Calculated properties

hydroxylated monoclinic ZrO2(001), with 7.5 bridging OH per nm², C atom (in C8H26HfN4; bonded to 3 H and N; one of 8 alike) of reacted Hf(NMe2)4 (turned into C8H26HfN4 (with H2 from the slab, on O)), coverage 0.93 per nm² by r2SCAN ΔSCF on r2SCAN+rVV10 geometries (remark: not checked against measurements; other products may be lower) → core-level C 1s binding-energy shift (relative to C bonded to 3 H and N in gaseous Hf(NMe2)4, a mean over 8 such atoms) -0.07 eV, initial-state part of the C 1s shift (relative to C bonded to 3 H and N in gaseous Hf(NMe2)4, a mean over 8 such atoms) 0.89 eV, final-state (screening) part of the C 1s shift (relative to C bonded to 3 H and N in gaseous Hf(NMe2)4, a mean over 8 such atoms) -0.96 eV
bare Ir(111), C atom (bonded to H and 2 C, and to Ir of the surface; C-C 1.45 to 1.50 Å, C-surface Ir 2.18 Å) of intact adsorbed Ir(acac)3, coverage 0.63 per nm² by RPBE ΔSCF on r2SCAN+rVV10 geometries (remark: not checked against measurements) → core-level C 1s binding-energy shift (relative to C bonded to H and 2 C in gaseous Ir(acac)3, after adding the adsorbate-free surface's work function) 0.07 eV
am-Ta₂O₅ with a surface OH concentration of 4.7 per nm², C atom (in C9H17N2Zr; bonded to 3 H and N; one of 4 alike) of the adsorbed product of the step O-H* + ZrCp(NMe2)3 → O-Zr(C5H5)(NMe2)2* + HNMe2, coverage = 0.79/nm2 by r2SCAN ΔSCF on r2SCAN+rVV10 geometries (remark: not checked against measurements; one small patch, and a learned potential made the glass; the surface is metastable, as it has a lower form; the product may have lower forms) → core-level C 1s binding-energy shift (relative to C bonded to 3 H and N in gaseous ZrCp(NMe2)3) -0.20 eV, initial-state part of the C 1s shift (relative to C bonded to 3 H and N in gaseous ZrCp(NMe2)3) 0.46 eV, final-state (screening) part of the C 1s shift (relative to C bonded to 3 H and N in gaseous ZrCp(NMe2)3) -0.66 eV
hydroxylated bixbyite In2O3(111), with 3.4 bridging OH per nm², C atom (in C9H17N2Zr; bonded to 3 H and N; 1.8 Å above the adsorbate-free surface's top heavy atom; one of 3 alike) of the adsorbed product of the step O-H* + ZrCp(NMe2)3 → O-Zr(C5H5)(NMe2)2* + HNMe2, coverage 0.56 per nm² by r2SCAN ΔSCF on r2SCAN+rVV10 geometries (remark: not checked against measurements; the product may have lower forms) → core-level C 1s binding-energy shift (relative to C bonded to 3 H and N in gaseous ZrCp(NMe2)3) -0.94 eV, initial-state part of the C 1s shift (relative to C bonded to 3 H and N in gaseous ZrCp(NMe2)3) 0.11 eV, final-state (screening) part of the C 1s shift (relative to C bonded to 3 H and N in gaseous ZrCp(NMe2)3) -1.05 eV
Mo(110) with half a monolayer of O adsorbed at three-fold hollows in a (2×1) pattern, C atom (in C3H8N; bonded to 3 H and C) of reacted Zr(NEtMe)4 (split into C9H24N3Zr (on Mo and O) and C3H8N (on Mo)), coverage = 0.55/nm2 by RPBE ΔSCF on r2SCAN+rVV10 geometries (remark: not checked against measurements; other products may be lower) → core-level C 1s binding-energy shift (relative to C bonded to 3 H and C in gaseous Zr(NEtMe)4, after adding the adsorbate-free surface's work function) -0.39 eV
am-SiO₂ with a surface OH concentration of 4.1 per nm², C atom (in a molecule with no bond to the surface; bonded to 3 H and C) of intact adsorbed HNEtMe, coverage = 0.69/nm2 by PBEsol ΔSCF on r2SCAN+rVV10 geometries (remark: not checked against measurements; one small patch, and a learned potential made the glass; the surface is metastable, as it has a lower form; at best metastable, as a reacted form is lower) → core-level C 1s binding-energy shift (relative to C bonded to 3 H and C in gaseous HNEtMe) -0.54 eV
amorphous HfO₂ surface with F at an areal density of 6.7 atoms/nm², C atom (bonded to 2 H, C and Al; C-C 1.54 Å, C-Al 1.96 Å) of intact adsorbed AlEt3, coverage = 0.84/nm2 by PBEsol ΔSCF on r2SCAN+rVV10 geometries (remark: not checked against measurements; one small patch, and a learned potential made the glass; the surface is metastable, as it has a lower form) → core-level C 1s binding-energy shift (relative to C bonded to 2 H, C and Al in gaseous AlEt3) -0.88 eV
4H-CSi (space group P6₃mc), C-on-Si antisite defect complexed with N on the C site, 4H polytype, charge -1, on the Si site with 4 C at 1.88 to 1.89 Å and the C site with 4 Si at 1.88 to 1.90 Å, atom: C with 3 C at 1.61 to 1.62 Å, part of the defect by r2SCAN ΔSCF (remark: such values missed their lab check) → core-level C 1s binding-energy shift (relative to the mean over C's sites in the perfect crystal) 0.79 eV, initial-state part of the C 1s shift (relative to the mean over C's sites in the perfect crystal) 1.37 eV, final-state (screening) part of the C 1s shift (relative to the mean over C's sites in the perfect crystal) -0.58 eV
clean Ru(0001) surface, C atom (bonded to N and 3 C; one of 2 alike) of intact adsorbed W(NtBu)2(NMe2)2, coverage = 0.63/nm2 by r2SCAN ΔSCF on r2SCAN+rVV10 geometries (remark: not checked against measurements; partly dissociated, with a bond stretched by over 18%; at best metastable, as a reacted form is lower) → core-level C 1s binding-energy shift (relative to C bonded to N and 3 C in gaseous W(NtBu)2(NMe2)2, after adding the adsorbate-free surface's work function) -0.27 eV, initial-state part of the C 1s shift (relative to C bonded to N and 3 C in gaseous W(NtBu)2(NMe2)2, after adding the adsorbate-free surface's work function) 1.65 eV, final-state (screening) part of the C 1s shift (relative to C bonded to N and 3 C in gaseous W(NtBu)2(NMe2)2, after adding the adsorbate-free surface's work function) -1.92 eV
gaseous 3-hexyne, C atom (bonded to 2 C; one of 2 alike), free molecule by all-electron r2SCAN ΔSCF on r2SCAN+rVV10 geometries → core-level C 1s binding-energy shift (relative to C bonded to 4 H in gaseous CH4) -1.03 eV
dimerized Si(100) (2×1) with a monolayer of F, one on each dimer atom, C atom (in C5H2F6O2; bonded to H and 2 C) of reacted hexafluoroacetylacetone (enol) (inserted into a surface Si-Si bond), coverage = 0.85/nm2 by HSE06 ΔSCF on r2SCAN+rVV10 geometries (remark: not checked against measurements; other products may be lower) → core-level C 1s binding-energy shift (relative to C bonded to H and 2 C in gaseous Hhfac) -1.38 eV
gaseous phenol, C atom (bonded to H and 2 C; the 2nd highest in binding energy of 3 such; one of 2 alike), free molecule by all-electron r2SCAN ΔSCF on r2SCAN+rVV10 geometries → core-level C 1s binding-energy shift (relative to C bonded to 4 H in gaseous CH4) -0.74 eV
TiN(111), with a full layer of NH in the places of the next N, C atom (bonded to 2 H, C and Al; one of 3 alike) of intact adsorbed AlEt3, coverage 1.08 per nm² by RPBE ΔSCF on r2SCAN+rVV10 geometries (remark: not checked against measurements; an idealized termination; the hole is probably overscreened in this small cell) → core-level C 1s binding-energy shift (relative to C bonded to 2 H, C and Al in gaseous AlEt3, after adding the adsorbate-free surface's work function) -3.16 eV
GaN(101̄0) with 1 ML of NH₂ on Ga and 1 ML of H on N (1 ML = one per top-layer atom of that element), C atom (in C2H3O2, which has no bond to the surface; bonded to 3 H and C) of reacted acetic acid (split into C2H3O2 (with no bond to the surface) and H (on N)), coverage = 1.01/nm2 by PBEsol ΔSCF on r2SCAN+rVV10 geometries (remark: not checked against measurements; other products may be lower) → core-level C 1s binding-energy shift (relative to C bonded to 3 H and C in gaseous AcOH) -2.42 eV
beta-Ga₂O₃, Be on the Ga site complexed with C on the O site, charge +1, on the O site with 3 Ga at 1.84 to 1.94 Å and the Ga site with 4 O at 1.84 to 1.87 Å, atom: C with 1 O at 1.28 Å, 1 Be at 1.68 Å and 1 Ga at 2.04 Å, part of the defect by r2SCAN ΔSCF (remark: such values missed their lab check; less sure, as charge may have moved towards the hole) → core-level C 1s binding-energy shift (relative to interstitial C at charge +4) -6.38 eV, final-state (screening) part of the C 1s shift (relative to interstitial C at charge +4) -0.47 eV
ZB AsGa, As-on-Ga antisite defect complexed with C on the As site, charge +1, atom: C with 1 As at 2.01 Å and 3 Ga at 2.12 Å, part of the defect by HSE06 ΔSCF on r2SCAN geometries (remark: such values missed their lab check; one k-point can split like atoms by about 0.3 eV) → core-level C 1s binding-energy shift (relative to C on As's site at charge -1) 1.35 eV
chlorinated rutile TiO2(110), with 2.6 terminal Cl and 2.6 bridging Cl per nm², C atom (bonded to 3 H and C) of intact adsorbed EtOH, coverage 0.87 per nm² by HSE06 ΔSCF on r2SCAN+rVV10 geometries (remark: not checked against measurements) → core-level C 1s binding-energy shift (relative to C bonded to 3 H and C in gaseous EtOH) 0.11 eV
bare MgO(100), C atom (in C5H7O2; bonded to O and 2 C; one of 2 alike) of reacted acetylacetone (enol) (split into C5H7O2 (on Mg) and H (on O)), coverage 0.71 per nm² by HSE06 ΔSCF on r2SCAN+rVV10 geometries (remark: not checked against measurements; other products may be lower; less sure, as electrons probably drifted into a level that the hole pulls down) → core-level C 1s binding-energy shift (relative to C bonded to O and 2 C in gaseous Hacac, C-O 1.25 Å, C-C 1.43 to 1.50 Å) -1.73 eV
clean Al(111) surface, C atom (bonded to 3 H and C; one of 2 alike) of intact adsorbed AlMe2(OiPr), coverage = 0.91/nm2 by RPBE ΔSCF on r2SCAN+rVV10 geometries (remark: not checked against measurements; the hole is probably overscreened in this small cell) → core-level C 1s binding-energy shift (relative to C bonded to 3 H and C in gaseous AlMe2(OiPr), after adding the adsorbate-free surface's work function) -0.95 eV
amorphous Si₂N₂O terminated with 1.7 NH₂, 3.4 OH and 3.4 NH per nm², C atom (bonded to H and 2 C) of intact adsorbed hexafluoroacetylacetone (enol), coverage = 0.85/nm2 by r2SCAN ΔSCF on r2SCAN+rVV10 geometries (remark: not checked against measurements; one small patch, and a learned potential made the glass; the surface is metastable, as it has a lower form; at best metastable, as a reacted form is lower) → core-level C 1s binding-energy shift (relative to C bonded to H and 2 C in gaseous Hhfac) -2.13 eV, initial-state part of the C 1s shift (relative to C bonded to H and 2 C in gaseous Hhfac) -0.97 eV, final-state (screening) part of the C 1s shift (relative to C bonded to H and 2 C in gaseous Hhfac) -1.16 eV
clean α-Al₂O₃(0001), C atom (bonded to 3 H and N; one of 4 alike) of intact adsorbed SiH2(NMe2)2, coverage = 0.73/nm2 by r2SCAN ΔSCF on r2SCAN+rVV10 geometries (remark: not checked against measurements; partly dissociated, with a bond stretched by over 18%; a bond of the surface opens) → core-level C 1s binding-energy shift (relative to C bonded to 3 H and N in gaseous SiH2(NMe2)2) -0.52 eV, initial-state part of the C 1s shift (relative to C bonded to 3 H and N in gaseous SiH2(NMe2)2) 0.33 eV, final-state (screening) part of the C 1s shift (relative to C bonded to 3 H and N in gaseous SiH2(NMe2)2) -0.85 eV
clean Cu(111) surface, C atom (bonded to 3 H and C; one of 2 alike) of intact adsorbed iPrOH, coverage = 1.14/nm2 by r2SCAN ΔSCF on r2SCAN+rVV10 geometries (remark: not checked against measurements; the hole is probably overscreened in this small cell) → core-level C 1s binding-energy shift (relative to C bonded to 3 H and C in gaseous iPrOH, a mean over 2 such atoms, after adding the adsorbate-free surface's work function) -0.92 eV, final-state (screening) part of the C 1s shift (relative to C bonded to 3 H and C in gaseous iPrOH, a mean over 2 such atoms, after adding the adsorbate-free surface's work function) -1.96 eV
clean Co(0001) surface, C atom (bonded to H, C and S, and to Co of the surface; one of 2 alike) of intact adsorbed thiophene, coverage = 1.19/nm2 by RPBE ΔSCF on r2SCAN+rVV10 geometries (remark: not checked against measurements; at best metastable, as a reacted form is lower) → core-level C 1s binding-energy shift (relative to C bonded to H, C and S in gaseous thiophene, after adding the adsorbate-free surface's work function) -1.32 eV
4H-SiC(11̄00)/SiO₂ interface structure, C atom (bonded to 1 C at 1.51 Å and 3 Si at 1.94 to 1.98 Å; bonded to the added C; 1.1 Å into the 4H-SiC from the interface) at interstitial C (charge +1; spin moment 1 μB; 0.9 Å into the 4H-SiC from the interface) in a stack by PBEsol ΔSCF on HSE06 geometries (remark: atoms' shifts narrowly missed their lab check; one small model of the interface; the mean of any spin-split line; includes a wider rearrangement of the stack; atoms move off their sites) → core-level C 1s binding-energy shift (relative to the same atom without the defect) 1.42 eV
bare β-Si3N4(0001), C atom (bonded to 3 C and Ru) of intact adsorbed Ru(EtCp)2, coverage 0.67 per nm² by PBEsol ΔSCF on r2SCAN+rVV10 geometries (remark: not checked against measurements; the surface is metastable, as it has a lower form; partly dissociated, with a bond stretched by over 18%; less sure, as electrons probably drifted into a level that the hole pulls down) → core-level C 1s binding-energy shift (relative to C bonded to 3 C and Ru in gaseous Ru(EtCp)2) 0.92 eV
clean Ta(110) surface, C atom (in C6H14NSi; bonded to H, N and 2 C; one of 2 alike) of reacted SiH3(NiPr2) (split into C6H14NSi (on Ta) and 3 × H (on Ta)), coverage = 0.81/nm2 by RPBE ΔSCF on r2SCAN+rVV10 geometries (remark: not checked against measurements; other products may be lower; a charge-transfer final state, so the main line may lie higher) → core-level C 1s binding-energy shift (relative to C bonded to H, N and 2 C in gaseous SiH3(NiPr2), after adding the adsorbate-free surface's work function) -1.25 eV
clean W(110) surface, C atom (in C8H10O2Ru; bonded to 2 H, C and Ru; one of 2 alike) of the adsorbed product of the step Ru(dmbd)(CO)3 → Ru(dmbd)(CO)2* + CO* (dmbd = 2,3-dimethylbutadiene), coverage = 0.88/nm2 by RPBE ΔSCF on r2SCAN+rVV10 geometries (remark: not checked against measurements; the product may have lower forms; a charge-transfer final state, so the main line may lie higher) → core-level C 1s binding-energy shift (relative to C bonded to 2 H, C and Ru in gaseous Ru(dmbd)(CO)3, after adding the adsorbate-free surface's work function) -1.32 eV
clean Rh(111) surface, C atom (in CH3N; bonded to 3 H and N) of the adsorbed product of the step NMe2* → NMe* + CH3* (earlier: NMe2 is adsorbed alone), coverage = 1.01/nm2 by RPBE ΔSCF on r2SCAN+rVV10 geometries (remark: not checked against measurements; the product may have lower forms) → core-level C 1s binding-energy shift (relative to C bonded to 3 H and N in gaseous HNMe2, after adding the adsorbate-free surface's work function) -1.14 eV
hydroxylated (0001) slab of wurtzite ZnO (bridging OH: 5.6 nm⁻²), C atom (in C4H10Al; bonded to 3 H and C; 1.5 Å above the adsorbate-free surface's top heavy atom) of reacted AlEt3 (split into C4H10Al (on O) and C2H5 (on Zn)), coverage = 0.92/nm2 by r2SCAN ΔSCF on r2SCAN+rVV10 geometries (remark: not checked against measurements; the slab has an unscreened polarization field; other products may be lower) → core-level C 1s binding-energy shift (relative to C bonded to 3 H and C in gaseous AlEt3) -2.22 eV, initial-state part of the C 1s shift (relative to C bonded to 3 H and C in gaseous AlEt3) -0.76 eV, final-state (screening) part of the C 1s shift (relative to C bonded to 3 H and C in gaseous AlEt3) -1.46 eV
bare Si₀.₅Ge₀.₅(100) slab with surface dimers buckled in a p(2 × 2) pattern, C atom (in C6H18N3Sn; bonded to 3 H and N; one of 6 alike) of reacted Sn(NMe2)4 (split into C6H18N3Sn (on Ge and Si) and C2H6N (on Si)), coverage = 0.82/nm2 by PBEsol ΔSCF on r2SCAN+rVV10 geometries (remark: not checked against measurements; one random arrangement of the alloy; other products may be lower) → core-level C 1s binding-energy shift (relative to C bonded to 3 H and N in gaseous Sn(NMe2)4) -0.63 eV
clean, distorted cubic TaN(100) surface, C atom (bonded to 3 H and N; one of 6 alike) of intact adsorbed SiH(NMe2)3, coverage = 0.65/nm2 by RPBE ΔSCF on r2SCAN+rVV10 geometries (remark: not checked against measurements; the thin slab distorts; the surface is metastable, as it has a lower form; the slab is probably too thin, so it may be 0.4 eV off; the hole is probably overscreened in this small cell; a charge-transfer final state, so the main line may lie higher) → core-level C 1s binding-energy shift (relative to C bonded to 3 H and N in gaseous SiH(NMe2)3, after adding the adsorbate-free surface's work function) -0.88 eV
bare Ge(100), with buckled dimers (p(2×2)), C atom (bonded to 3 H and C; one of 3 alike) of intact adsorbed GaEt3, coverage 0.78 per nm² by PBEsol ΔSCF on r2SCAN+rVV10 geometries (remark: not checked against measurements; at best metastable, as a reacted form is lower) → core-level C 1s binding-energy shift (relative to C bonded to 3 H and C in gaseous GaEt3) -1.46 eV